Simulation summary

formula & symmetry & method & result \\
\hline
Ni2YLa2 & Cmmm, orthorhombic & r²SCAN & elastic constant (C44) 10.4 GPa; elastic constant (C55) 14.6 GPa; elastic constant (C66) 25.3 GPa \\
Heusler InPd2Lu & Fm-3m, cubic & r²SCAN & elastic constant (C11) 158 GPa; elastic constant (C12) 106 GPa; elastic constant (C44) 56.4 GPa \\
C8H10Ag2N6O4S & C2/c & r²SCAN+rVV10 & elastic constant (C11) 47.3 GPa; elastic constant (C12) 20.0 GPa; elastic constant (C13) 25.8 GPa; elastic constant (C22) 33.0 GPa; elastic constant (C23) 25.0 GPa; elastic constant (C33) 38.7 GPa \\
kononovite (NaMgSO4F) & - & r²SCAN & elastic constant (C46) 6.8 GPa \\
Pd5Te & C2/m, monoclinic & r²SCAN & elastic constant (C46) 21.0 GPa \\
SnZnBa & P4/nmm, tetragonal & r²SCAN & elastic constant (C11) 68.3 GPa; elastic constant (C12) 17.8 GPa; elastic constant (C13) 21.8 GPa; elastic constant (C33) 50.1 GPa; elastic constant (C44) 17.6 GPa; elastic constant (C66) 36.0 GPa \\
ZnGa2Te2Se2 & P1 & r²SCAN+rVV10 & elastic constant (C45) -0.1 GPa; elastic constant (C46) 0.7 GPa; elastic constant (C56) 0.1 GPa \\
Mn4Pd5Pt & C2/m & r²SCAN & elastic constant (C44) 92.6 GPa; elastic constant (C55) 50.4 GPa; elastic constant (C66) 83.9 GPa; elastic constant (C15) 24.2 GPa; elastic constant (C25) 13.8 GPa; elastic constant (C35) -26.2 GPa \\
Ag3MgF7 & C2/m & r²SCAN & elastic constant (C11) 79.2 GPa; elastic constant (C12) 56.9 GPa; elastic constant (C13) 39.4 GPa; elastic constant (C22) 131 GPa; elastic constant (C23) 65.4 GPa; elastic constant (C33) 85.5 GPa \\
Rh2Al8Si & C2/m & r²SCAN & elastic constant (C44) 66.8 GPa; elastic constant (C55) 76.2 GPa; elastic constant (C66) 65.1 GPa; elastic constant (C15) -3.8 GPa; elastic constant (C25) -8.6 GPa; elastic constant (C35) 4.5 GPa \\
Zr3Ti2Al4 & C2/m & r²SCAN & elastic constant (C44) 66.4 GPa; elastic constant (C55) 75.8 GPa; elastic constant (C66) 96.0 GPa; elastic constant (C15) -7.6 GPa; elastic constant (C25) -2.5 GPa; elastic constant (C35) -16.6 GPa \\
CuMoO4-III & P-1 & r²SCAN & elastic constant (C44) 72.4 GPa; elastic constant (C55) 62.1 GPa; elastic constant (C66) 70.2 GPa; elastic constant (C14) -4.8 GPa; elastic constant (C15) -58.4 GPa; elastic constant (C16) -33.3 GPa \\
NbZrSi & Pnma, orthorhombic & r²SCAN & elastic constant (C44) 111 GPa; elastic constant (C55) 77.5 GPa; elastic constant (C66) 117 GPa \\
SrMn3P4O14 & P21/c, monoclinic & r²SCAN+U & elastic constant (C46) -3.3 GPa \\
GeV2O6 & P-1, triclinic & r²SCAN+U & elastic constant (C44) 41.3 GPa; elastic constant (C55) 123 GPa; elastic constant (C66) 77.1 GPa; elastic constant (C14) 21.7 GPa; elastic constant (C15) 20.8 GPa; elastic constant (C16) -18.6 GPa \\
Fe2Ca2O5 & Ima2, orthorhombic & r²SCAN+U & elastic constant (C44) 54.9 GPa; elastic constant (C55) 63.4 GPa; elastic constant (C66) 68.8 GPa \\
PaFrCl6 & R-3m, rhombohedral & r²SCAN+rVV10 & elastic constant (C11) 25.0 GPa; elastic constant (C12) 9.3 GPa; elastic constant (C13) 5.4 GPa; elastic constant (C33) 25.0 GPa; elastic constant (C44) -0.1 GPa; elastic constant (C14) -1.0 GPa \\
PdCo6Sc12 & Im-3, cubic & r²SCAN & elastic constant (C11) 90.5 GPa; elastic constant (C12) 68.8 GPa; elastic constant (C44) 35.0 GPa \\
RhLa3 & Cmcm, orthorhombic & r²SCAN & elastic constant (C44) 12.6 GPa; elastic constant (C55) 14.8 GPa; elastic constant (C66) 11.9 GPa \\
Sc4CS & Imma & r²SCAN & elastic constant (C11) 176 GPa; elastic constant (C12) 31.8 GPa; elastic constant (C13) 42.6 GPa; elastic constant (C22) 115 GPa; elastic constant (C23) 62.3 GPa; elastic constant (C33) 115 GPa \\
GaCsSe3 & P21/c, monoclinic & r²SCAN+rVV10 & elastic constant (C44) 8.5 GPa; elastic constant (C55) 5.1 GPa; elastic constant (C66) 11.5 GPa; elastic constant (C15) 2.2 GPa; elastic constant (C25) 1.3 GPa; elastic constant (C35) -4.9 GPa \\
AgZnCrF6 & P-31c & r²SCAN+U & elastic constant (C11) 111 GPa; elastic constant (C12) 68.6 GPa; elastic constant (C13) 42.9 GPa; elastic constant (C33) 50.4 GPa; elastic constant (C44) 15.5 GPa; elastic constant (C15) 6.0 GPa \\
Y3PtAu2 & P4/mmm & r²SCAN & elastic constant (C11) 150 GPa; elastic constant (C12) 79.0 GPa; elastic constant (C13) 80.1 GPa; elastic constant (C33) 142 GPa; elastic constant (C44) 33.9 GPa; elastic constant (C66) 34.6 GPa \\
Ag3SrBa2 & P4/mmm, tetragonal & r²SCAN & elastic constant (C11) 44.8 GPa; elastic constant (C12) 17.3 GPa; elastic constant (C13) 19.0 GPa; elastic constant (C33) 44.5 GPa; elastic constant (C44) 12.3 GPa; elastic constant (C66) 12.7 GPa \\
AgSr5 & P4/mmm, tetragonal & r²SCAN & elastic constant (C11) 35.0 GPa; elastic constant (C12) 0.8 GPa; elastic constant (C13) 11.2 GPa; elastic constant (C33) 22.7 GPa; elastic constant (C44) 9.6 GPa; elastic constant (C66) 1.3 GPa \\
Cr5O12 & Pbcn & r²SCAN+U & elastic constant (C44) 57.8 GPa; elastic constant (C55) 52.4 GPa; elastic constant (C66) 45.4 GPa \\
P2Se & P21/m, monoclinic & r²SCAN+rVV10 & elastic constant (C11) 67.6 GPa; elastic constant (C12) 14.1 GPa; elastic constant (C13) 7.9 GPa; elastic constant (C22) 182 GPa; elastic constant (C23) 10.9 GPa; elastic constant (C33) 34.3 GPa \\
C10H24AlN3 & P-1 & r²SCAN+rVV10 & elastic constant (C45) 1.4 GPa; elastic constant (C46) 1.5 GPa; elastic constant (C56) -1.0 GPa \\
Hf6Sn2Si & P-62m & r²SCAN & elastic constant (C11) 233 GPa; elastic constant (C12) 81.4 GPa; elastic constant (C13) 90.4 GPa; elastic constant (C33) 178 GPa; elastic constant (C44) 84.9 GPa \\
GaRh2Mg8 & C2/m, monoclinic & r²SCAN & elastic constant (C44) 38.9 GPa; elastic constant (C55) 15.3 GPa; elastic constant (C66) 45.1 GPa; elastic constant (C15) -18.1 GPa; elastic constant (C25) 6.6 GPa; elastic constant (C35) 4.6 GPa \\
C8H8Cl2N4 & P-1 & r²SCAN+rVV10 & elastic constant (C24) 2.2 GPa; elastic constant (C25) 0.5 GPa; elastic constant (C26) 6.9 GPa; elastic constant (C34) -1.3 GPa; elastic constant (C35) 2.3 GPa; elastic constant (C36) -1.3 GPa \\
Fe4Be3Si3O12Se & P2, monoclinic & r²SCAN+U & elastic constant (C11) 176 GPa; elastic constant (C12) 102 GPa; elastic constant (C13) 102 GPa; elastic constant (C22) 179 GPa; elastic constant (C23) 103 GPa; elastic constant (C33) 178 GPa \\